crystal & symmetry & method & remark & ΔH_f [eV per atom] \\
\hline
PbCdC4N4S4 & C2, #5 & r2SCAN & doubtful: it relaxed to a cell whose proportions differ from the given one's by over 8% & 0.0 \\
AgAlTi2 & P4/mmm, #123 & MACE-MPA-0 (machine-learned potential) & - & -0.2 \\
Sr3AsBr3 & Pm-3m, #221 & PBEsol & - & -1.9 \\
Y2K2Se3S & Cm, #8 & PBEsol & doubtful: it relaxed to a cell whose proportions differ from the given one's by over 8% & -1.8 \\
CdZn2LaMg & I-4m2, #119 & r2SCAN & - & -0.3 \\
Y2LaInO & P4/mmm & mBEEF & - & -1.5 \\
NiCu3 & Pm-3m & RPA@r²SCAN & - & 0.0 \\
SnPdSc & F-43m, #216 & PBEsol & - & -0.9 \\
WTaSe2Te2 & P3m1, #156 & optB86b-vdW & doubtful: it includes the strain energy of another functional's geometry & -0.4 \\
Mo4Ti3Ta & Pmmm, #47 & HSE06 & - & 0.0 \\
K3P & P6_3/mmc, #194 & BLYP & - & -0.4 \\
HfScBa2O6 & Fm-3m, #225 & LDA & - & -3.5 \\
Zn2CdMg3O6 & P3m1, #156 & r2SCAN & - & -2.2 \\
GaIn3 & I4/mmm, #139 & LDA & - & 0.0 \\
Sn4CdZn3Sc4 & Imm2, #44 & vdW-DF-C09 & doubtful: it includes the strain energy of another functional's geometry & -0.4 \\
ReMoS3Se & P3m1, #156 & HSE06+D3(BJ) & - & -0.7 \\